First-principles data

rhombohedral S5 Se1 Zr3 (space group No. 146) was studied in evGW0@r²SCAN, where its theoretical band gap equals 1.84 eV.